Nb on Y's site in YAG (Y3Al5O12) (space group Ia-3d) was studied in r²SCAN (remark: the spin is unsure), where its Nb local moment for q = -1 (PAW sphere) equals 0.87 μ_B.
Within r²SCAN, Nb on Al's site in MgAl2O4 spinel (space group Fd-3m) (remark: the spin is unsure) is found to have a Nb local moment for q = -1 (PAW sphere) of 2.06 μ_B.